Within r2SCAN and r2SCAN+rVV10, ZnInAlTe4 (space group I-4) is found to have a highest polar longitudinal frequency of 327 cm-1.
Bi4Sb2S9 (space group C2/c) was studied in r2SCAN and r2SCAN+rVV10, where its highest polar longitudinal frequency equals 315 cm-1.